Calculated properties

## Al2AsSb [R3m, no. 160], Sn_{Sb} center, on 1 of 7 sublattice sites
DFT (PBE) results
calculated energy separation between the highest filled and lowest empty states: 0.000 eV

## Li2Ba2CS [P-6m2, no. 187], neutral V_{C} center, 24-site supercell
WC results
remark: doubtful: the moment doesn't fit the electron count, so bands are partly filled on this k-mesh
calculated energy separation between the highest filled and lowest empty states: 0.000 eV

## Al8P2As3Sb3 [P3m1], Ge substituting for As (site 2 of 3), 11.1% Ge
DFT (PBE) results
calculated energy separation between the highest filled and lowest empty states: 0.000 eV

## GaSrLi3Te4 [P-43m, no. 215], neutral Ga_{Te} center, 36-site supercell
rSCAN results
calculated energy separation between the highest filled and lowest empty states: 0.000 eV

## cadmium monosulfide [I4/mmm, no. 139], In_{Cd} center, +3% (001) epitaxial strain, dopant fraction 1/16
WC results
calculated energy separation between the highest filled and lowest empty states: 0.000 eV

## Sn3Si [P-4m2, no. 115], neutral V_{Sn} center (next to 4 Sn), 32-site supercell
r2SCAN meta-GGA results
calculated energy separation between the highest filled and lowest empty states: 0.000 eV

## Sn2Pb3S3Se2 [Cm, no. 8]
HSE06 hybrid DFT results
remark: doubtful: the step to a band edge, which was taken from another method's bands, may not hold here
calculated energy separation between the highest filled and lowest empty states: 0.106 eV

## AlInP2 [P-4m2, no. 115], neutral V_{P} center (next to 4 Al), 32-site supercell
HSE06 hybrid DFT results
calculated energy separation between the highest filled and lowest empty states: 0.000 eV
largest single-site spin moment (m_max): 0.051 μ_B

## Ga2Tl2SSe3 [P3m1, no. 156], P_{Se} center (site 2 of 3), dopant: P, 8.33%
HSEsol results
remark: doubtful: the step to a band edge, which was taken from another method's bands, may not hold here
calculated energy separation between the highest filled and lowest empty states: 0.000 eV

## NbTaK2O6 [Pm, no. 6], P_{O} center (site 5 of 6), dopant: P, 16.7%
DFT (PBE) results
remark: doubtful: the moment doesn't fit the electron count, so bands are partly filled on this k-mesh
calculated energy separation between the highest filled and lowest empty states: 0.000 eV

## Ga2PAs [P3m1, no. 156], Ge_{Ga} center (site 4 of 6), on 1 of 18 sublattice sites
HSEsol results
calculated energy separation between the highest filled and lowest empty states: 0.000 eV

## In2AlSb3 [Cm]
DFT-LDA results
calculated energy separation between the highest filled and lowest empty states: 0.085 eV

## TlInCs2H6 [Fm-3m, no. 225]
DFT (PBE) results
calculated energy separation between the highest filled and lowest empty states: 0.000 eV

## NbTaO5 [P2_1/m, no. 11], N_{O} center (next to 1 Nb and 1 Ta), on 1 of 20 sublattice sites
HSEsol results
calculated energy separation between the highest filled and lowest empty states: 2.579 eV
net magnetic moment of the simulation cell (spin only): 1 μ_B
largest single-site spin moment (m_max): 0.606 μ_B

## YCl, I substituting for Cl in a sheet, 1 in 18
r2SCAN meta-GGA results
calculated energy separation between the highest filled and lowest empty states: 0.000 eV

## CdMg2O3 [P-3m1, no. 164], N_{O} center (next to 3 Cd and 3 Mg), on 1 of 12 sublattice sites
DFT-LDA results
calculated energy separation between the highest filled and lowest empty states: 0.000 eV

## Si2C3 [I-4m2, no. 119], B_{C} center (site 4 of 4), dopant: B, 16.7%
DFT (PBE) results
calculated energy separation between the highest filled and lowest empty states: 0.000 eV

## GaIn5As5Sb [P3m1, no. 156], neutral V_{In} center (site 1 of 5), 48-site supercell
PBE+D3(BJ) results
remark: doubtful: the moment doesn't fit the electron count, so bands are partly filled on this k-mesh
calculated energy separation between the highest filled and lowest empty states: 0.000 eV

## GaIn4As5 [Cm, no. 8], neutral V_{In} center (site 1 of 4), 30-site supercell
SCAN results
calculated energy separation between the highest filled and lowest empty states: 0.000 eV

## Si5Ge3 [P-43m, no. 215], N_{Si} center (next to 3 Ge and 1 Si), on 1 of 20 sublattice sites
DFT-LDA results
calculated energy separation between the highest filled and lowest empty states: 0.000 eV

## Ga3In3PAs5 [R3, no. 146], neutral As_{Ga} center, 24-site supercell
DFT (PBEsol) results
calculated energy separation between the highest filled and lowest empty states: 0.000 eV

## hafnium(IV) selenide [P-3m1, no. 164], P_{Se} center, -1.5% (0001) epitaxial strain, dopant fraction 1/18
DFT-LDA results
calculated energy separation between the highest filled and lowest empty states: 0.000 eV

## NbMn3Li2O8 [C2/m, no. 12]
HSE06 hybrid DFT results
calculated energy separation between the highest filled and lowest empty states: 1.881 eV
largest single-site spin moment (m_max): 3.760 μ_B

## HgCdSe2 [Pmn2_1, no. 31], Bi_{Se} center (next to 1 Cd and 3 Hg), dopant: Bi, 6.25%
RPBE results
calculated energy separation between the highest filled and lowest empty states: 0.000 eV

## Al2GaAs3 [P3m1, no. 156], neutral V_{Al} center (site 1 of 2), +1% biaxial strain in the (0001) plane (cubic {111}), 54-atom supercell
HSE06 hybrid DFT results
calculated energy separation between the highest filled and lowest empty states: 0.213 eV
largest single-site spin moment (m_max): 0.275 μ_B

## 2H-tungsten(IV) sulfide [P6_3/mmc, no. 194], neutral V_{W} center, 24-site supercell
HSE06 hybrid DFT results
remark: doubtful
calculated energy separation between the highest filled and lowest empty states: 0.200 eV

## AlInN2 [Cm, no. 8], neutral V_{In} center (site 3 of 3), 36-site supercell
r2SCAN meta-GGA results
calculated energy separation between the highest filled and lowest empty states: 0.136 eV

## HfPdSi [Pnma], As substituting for Si, 25% As
DFT (PBE) results
calculated energy separation between the highest filled and lowest empty states: 0.000 eV

## SnWS3Se [P3m1], As substituting for Se, under -1% of biaxial strain in the (0001) plane, 1 in 4
r²SCAN+rVV10 results
calculated energy separation between the highest filled and lowest empty states: 0.000 eV

## Sr2GaVO6 [Fm-3m], Cl substituting for O, 1 in 24
HSEsol results
calculated energy separation between the highest filled and lowest empty states: 2.263 eV
net magnetic moment of the simulation cell (spin only): 1 μ_B
largest single-site spin moment (m_max): 0.775 μ_B

## Sn2AgIrHf2 [R3m, no. 160], neutral Ir_{Hf} center (10-fold site), 24-site supercell
DFT-LDA results
remark: doubtful: the moment doesn't fit the electron count, so bands are partly filled on this k-mesh
calculated energy separation between the highest filled and lowest empty states: 0.000 eV

## GaIn3S4 [P3m1, no. 156], Hg_{In} center (site 1 of 3), on 1 of 12 sublattice sites
HSE06+D3(BJ) results
calculated energy separation between the highest filled and lowest empty states: 0.000 eV